First-principles data

r2SCAN predicts that ordered Cd$_{0.125}$Zn$_{0.875}$Te (space group P3m1) has an electron effective mass m* of 0.11 m₀.
OFR2 predicts that GeTiO$_{3}$ (space group P4mm) (4 GPa) (remark: doubtful) has an electron effective mass m* of 1.09 m₀.
PBEsol predicts that NiWO4 (space group P2/c) (at 4 GPa) (remark: doubtful: the gap is so narrow that the bands may be inverted) has an electron effective mass m* of 0.83 m₀.
TASK predicts that CN (space group Pnnm) (8 GPa) (remark: doubtful: the k-points may have missed a band edge, or a crossing of bands) has an electron effective mass m* of 0.85 m₀.
r2SCAN gives calcium difluoride (space group Fm-3m) (biaxially strained by -1.5% in the (110) plane) an electron effective mass m* of 0.56 m₀.
TASK gives LiTiPtGa (space group F-43m) (in the LiZrPtGa lattice) an electron effective mass m* of 0.79 m₀.
r2SCAN+rVV10 gives Ba$_{2}$VInAl$_{2}$S$_{8}$ (space group P-42m) (remark: doubtful) an electron effective mass m* of 3.42 m₀.
PBEsol predicts that ordered Mg$_{0.4}$Cd$_{0.6}$S$_{0.6}$Se$_{0.4}$ (space group R3m) has an electron effective mass m* of 0.14 m₀.
r2SCAN gives Rb$_{3}$MnCl$_{5}$ (space group I4/mcm) (remark: doubtful) an electron effective mass m* of 6.15 m₀.
GAM gives AgGaGeSe4 (space group I-4) an electron effective mass m* of 0.17 m₀.
r2SCAN predicts that Ag$_{3}$BrI$_{2}$ (space group Imm2) has an electron effective mass m* of 0.21 m₀.
HSE06 predicts that wurtzite-kesterite Ag$_{2}$ZnSiS$_{4}$ has an electron effective mass m* of 0.23 m₀.